Computed values

## α-cristobalite SiO2(101) surface with 4.9 single silanol groups per nm², surface O atom (bonded to Si, and to Si of the adsorbate; 0.3 Å below the adsorbate-free surface's top heavy atom) beside the adsorbed product of the step O-H* + Si(nPr)Cl3 → O-Si(nPr)Cl2* + HCl, coverage = 0.61/nm2
r²SCAN on r²SCAN+rVV10 geometries results
remark: the product may have lower forms
Bader charge of O (ground state): -1.63 e
Bader charge of O (with the core hole, counting its charge): -0.92 e

## α-alumina in R-3c, arsenic incorporated on the aluminum sublattice, charge -1, spin 1/2, about C3 symmetry, nucleus: As with 3 O at 1.98 Å, part of the defect and with the most spin
PBEsol on HSE06 geometries results
quadrupole coupling eQVzz/h of ⁷⁵As: -348 MHz
net spin on the atom (in its Voronoi cell): 0.606 electrons

## Σ5 coincidence-site-lattice boundary in fcc iridium with boundary plane (210) and symmetric tilt about [001]
r2SCAN results
shortest Ir-Ir distance: 2.41 Å

## isolated neutral Sc–Re diatomic system, lowest-energy electronic solution found, head-on encounter, energy as ECM
scalar-relativistic ωB97M-V results
remark: not checked against measurements
distance of closest approach (at 300 eV): 0.841 Å
distance of closest approach (at 1000 eV): 0.620 Å
distance of closest approach (at 3000 eV): 0.4425 Å

## isolated neutral Li–Xe diatomic system, lowest electronic state found, interaction energy divided by the bare nuclear Coulomb repulsion
scalar-relativistic r²SCAN results
remark: not checked against measurements
screening function (0.1 Å apart): 0.461
screening function (0.125 Å apart): 0.399
screening function (0.15 Å apart): 0.350
screening function (0.2 Å apart): 0.277
screening function (0.25 Å apart): 0.220
screening function (0.3 Å apart): 0.176

## a-InGaZnO4, reaction Zn-O + H2O → Zn-OH + H-O of one molecule with one Zn-O bond, at one 2.05 Å bond picked for a low transition state, with the attacked Zn bonded to 4 O, and the leaving O to 2 Ga and 2 Zn at angles of 99°, 113° and 126° to the bond, in the product
r²SCAN+rVV10 results
remark: a learned potential made the glass; other bonds change too
distance from the attacked Zn to the leaving O: 2.96 Å
distance from the attacked Zn to the molecule's O: 1.90 Å
distance from the molecule's O to the transferred H: 1.58 Å
distance from the leaving O to the transferred H: 1.01 Å

## O-deficient Sc-doped monoclinic ZrO2 (P21/c), 6.25% of cations replaced by Sc, 1.56% of O sites vacant to balance the dopant and 3.12% more vacant and uncompensated, zero stress, one Zr30Sc2O61 special quasirandom structure (SQS)
r²SCAN+rVV10 results
remark: not checked against measurements
shortest edge of the pseudocubic cell: 5.137 Å
middle edge of the pseudocubic cell: 5.203 Å
longest edge of the pseudocubic cell: 5.297 Å

## SiFI3 on Si-terminated MnP-type RhSi(011), axes b < a < c
RPBE//rev-vdW-DF2 results
remark: the same calculation in rev-vdW-DF2 missed its lab check; some starts fell apart, so it may be short-lived
adsorption energy (negative if bound): 0.32 eV
formation energy (against HF(g), SiH4(g), HI(g) and H2(g)): -2.50 eV